## GaP, Cd dopant on a Ga site next to a Mg dopant on a Ga site, charge -1, spin 1/2, about Cs symmetry, nucleus: Cd with 4 P at 2.48 to 2.52 Å, part of the defect, 2.52 Å from the atom with the most spin
HSE06 results
remark: the isotropic part lacks core polarization
isotropic ¹¹¹Cd hyperfine coupling a: 159 MHz
axial ¹¹¹Cd hyperfine coupling b (A∥ = a + 2b): -31.0 MHz

## α-quartz SiO<sub>2</sub>, Cd dopant on a Si site, charge +2, spin 2, about C2 symmetry, nucleus: Cd with 4 O at 2.12 to 2.13 Å, part of the defect, 2.12 Å from the atom with the most spin
r²SCAN on HSE06 geometries results
remark: a lower, rearranged state exists; the ground state is unsure; the isotropic part lacks core polarization
isotropic ¹¹¹Cd hyperfine coupling a: 116 MHz
axial ¹¹¹Cd hyperfine coupling b (A∥ = a + 2b): 3.69 MHz